Computed values

formula, system, functional, remark, result
a-GaZnO (Ga:Zn = 1:5), "Zn atom (with a share of the trapped electrons; neighbours O at 2.05, 2.08, 2.18 and 2.42 Å; nearest metal Zn at 2.65 Å; 1.62 Å from the defect) at an O vacancy with one H 2.4 Å away (charge -1; as H on metal; the missing O was bonded to 4 Zn; the metals nearest to the vacant site are Zn at 1.6 Å, Zn at 1.6 Å, Zn at 1.8 Å, Zn at 2.3 Å and Zn at 3.2 Å)", r²SCAN, "such values missed their lab check; a learned potential made the glass; the structure isn't a minimum in HSE06; it may ionize in a larger cell; metals trap two of the electrons, and in HSE06 such forms are almost never as stable as charge +1", quadrupole coupling C_Q of ⁶⁷Zn 19.1 MHz; field-gradient asymmetry η 0.03
a-InZnO (In:Zn = 1:5), "Zn atom (bonded to 4 O; 3.64 Å from the defect) at an O vacancy (charge +2; the missing O was bonded to 3 In and 1 Zn; nearest metals In at 2.3 Å, In at 2.4 Å, In at 2.7 Å, Zn at 2.8 Å and Zn at 3.2 Å)", LAK on r2SCAN geometries, "such values missed their lab check; a learned potential made the glass; the sign means little, as η is near 1", quadrupole coupling C_Q of ⁶⁷Zn 11.9 MHz
amorphous In-Zn oxide (In:Zn = 1:2), "Zn atom (bonded to 4 O at 1.95 to 2.07 Å) (the higher in coupling of 2 such), defect-free, quenched sample 6", r²SCAN, such values missed their lab check; a learned potential made the glass, quadrupole coupling C_Q of ⁶⁷Zn 15.7 MHz; field-gradient asymmetry η 0.23
a-GaZnO (Ga:Zn = 1:2), "Zn atom (bonded to 4 O at 1.96 to 2.03 Å), quenched structure 4, no defects", HSE06 on r2SCAN geometries, such values missed their lab check; a learned potential made the glass, quadrupole coupling C_Q of ⁶⁷Zn -13.9 MHz